DFT results

crystal; symmetry; case; functional; E_strain [meV atom⁻¹]; average in-plane stress (σxx + σyy)/2 (tensile > 0) [GPa]
YSc2GaN4; Cmmm; -2.4% biaxial strain in the (001) plane; r2SCAN meta-GGA; 18.19; -10.37